InGaO3 in R-3, (0001) slab, film 19.1 angstroms in thickness
functional: r²SCAN
specific surface energy: 1.34 J/m²

Ti3Pt in Pm-3n, Hf substituting for Ti, 1 in 24
functional: GGA-PBE
remark: doubtful: it includes the strain energy of another functional's geometry
energy of substitution: 0.24 eV

GaBN2 in P3m1
functional: HSE06@PBE
calculated VBM–CBM gap: 4.81 eV

ordered In0.25Ga0.75N in Amm2, neutral In vacancy (V(In)), biaxially strained by -0.5% in the (010) plane ({110} in cubic notation), cell of 32 atoms
functional: GGA-PBE
mean outward relaxation of the nearest neighbours around the defect: 0.051 Å
largest displacement magnitude among host-lattice atoms: 0.118 Å

Cd2SeSO8 in Pm, neutral O vacancy (V(O)) (site 2 of 6), 24-atom supercell
functional: GGA-PBE
mean outward relaxation of the nearest neighbours around the defect: -0.237 Å
largest displacement magnitude among host-lattice atoms: 0.445 Å

SnPbSi6 in R3m
functional: GGA-PBE
E_form: 0.23 eV atom⁻¹

NbSSe in R3m
functional: DFT-LDA
average DOS within approximately ±0.2 eV of the Fermi level: 0.887 states/eV per atom
Fermi-surface average of v_F: 2.331 10⁵ m/s

CsInTe3 in P2_1/c, (010) slab, film 6.6 angstroms in thickness
functional: GGA-PBEsol
calculated minimum direct energy gap: 1.671 eV

AlIn5Te3Se3, two-dimensional (2D) nanosheet
functional: r²SCAN
average nearest-neighbor distance ⟨d_NN⟩: 2.662 Å
thickness t measured between outermost atomic centres: 5.728 Å
a-axis lattice constant: 4.138 Å
lattice parameter b: 21.43 Å
average bond length from In to its 4 closest atoms: 2.771 Å
average bond length from Al to its 4 closest atoms: 2.533 Å

ZnTe (zinc telluride), Bi replacing Te (Bi(Te)), 1-in-16 replacement
functional: GGA-PBEsol
a-axis lattice constant: 6.063 Å
average distance from the dopant site to its 4 nearest neighbors: 2.632 Å
ΔV_atom/V_atom: 0.294 %

CdTe (cadmium telluride), neutral Cd vacancy (V(Cd)), 32-atom supercell
functional: GGA-PBE
remark: doubtful
total spin magnetic moment of the cell: 0.137 μB
maximum local spin moment: 0.011 μB

SnGe3O8 in Cmmm, neutral O vacancy (site 2 of 3), 24-atom cell, from the pure elements
functional: DFT-LDA
E_form: 4.61 eV

CsCl-type cesium hydride in Pm-3m, (110) slab, film 13.6 angstroms in thickness
functional: r²SCAN
valence band maximum below the vacuum level: 2.97 eV

YInN2 in I4_1/amd, (001) slab, film 4.7 angstroms in thickness
functional: GGA-PBE
average nearest-neighbor distance ⟨d_NN⟩: 2.273 Å
slab thickness d between the centres of the outermost atoms: 2.429 Å
minimum interatomic distance: 2.261 Å

TiNbCN in R3m, (11-20) slab, film 4.6 angstroms in thickness
functional: GGA-PBE
remark: doubtful
average DOS within approximately ±0.2 eV of the Fermi level: 0.497 states/eV per atom

Ga2CS in R3m, neutral Ga interstitial, 28-atom cell, from the pure elements
functional: MACE-MPA-0+D3(BJ) (machine-learned potential)
E_form: 1.84 eV

HfTa7C5 in R3m
functional: GGA-PBEsol
average DOS within approximately ±0.4 eV of the Fermi level: 0.410 states/eV per atom
formation energy referenced to the R-3m phases of Hf8C5 and Ta8C5: -11.77 meV/atom

TiN (titanium nitride), (001) slab, film 8.5 angstroms in thickness
functional: GGA-PBEsol
electron work function: 2.88 eV
measured: TiN (Fm-3m): work function 3.74 eV

Sr3CrN3 in P6_3/m, (0001) slab, film 7.8 angstroms in thickness
functional: GGA-PBEsol
remark: doubtful: a reported test of magnetic order or of stability may not show what is said of it
calculated VBM–CBM gap: 0.00 eV

Ba2SrTi3O9 in P-3m1
functional: DFT-LDA
remark: doubtful: the cell and its end members may not have kept one structure
formation energy referenced to the Pm-3m phases of BaTiO3 and SrTiO3: 4.800 meV/atom

ordered NiGe0.5Si0.5 in Pmn2_1
functional: GGA-PBEsol
E_form: -0.48 eV atom⁻¹

Mo3Sb7 in Im-3m
functional: GGA-PBE
remark: doubtful
average DOS within approximately ±0.4 eV of the Fermi level: 0.719 states/eV per atom

IrInBi in F-43m, (110) surface, 9.1 Å film
functional: DFT-LDA
specific surface energy: 0.96 J/m²

Sn2Si4CGe5 in P1, neutral native Ge interstitial (Ge(i)), 24-atom supercell
functional: r²SCAN
largest displacement magnitude among host-lattice atoms: 0.526 Å

YPb3 in Pm-3m, (111) slab, film 14.1 angstroms in thickness
functional: DFT-LDA
electron work function: 3.97 eV

MoSTe in P6_3mc, two-dimensional (2D) nanosheet, number of layers: 2
functional: DFT-LDA
energy of cleavage: 0.49 J/m²

SnSSe in P6_3mc, two-dimensional (2D) nanosheet, thickness 1 layer
functional: MS2
remark: doubtful
valence band maximum below the vacuum level: 6.50 eV

B6N3SbP2 in P31m
functional: GGA-PBE
crystal density: 4.097 g/cm^3
average nearest-neighbor distance ⟨d_NN⟩: 1.735 Å
a-axis lattice constant: 5.193 Å
unit-cell edge length c: 5.043 Å
average bond length from P to its 4 closest atoms: 1.905 Å
average bond length from Sb to its 4 closest atoms: 2.121 Å

PdGe (palladium monogermanide), (001)-oriented slab, approximately 10 Å thick, with Al on the outermost Ge sites
functional: GGA-PBE
remark: doubtful
average DOS within approximately ±0.2 eV of the Fermi level: 0.287 states/eV per atom

In3AsSb2 in P3m1
functional: SevenNet-0 (machine-learned potential)
E_form: -0.14 eV atom⁻¹

H4MnO2BrCl in Cm
functional: GGA-PBEsol
remark: not the ground state
V/N: 13.6 Å^3/atom

pyrite palladium diselenide, Au replacing Pd (Au(Pd)), 1-in-8 replacement
functional: vdW-DF-cx
remark: doubtful: it includes the strain energy of another functional's geometry
energy of substitution: 1.06 eV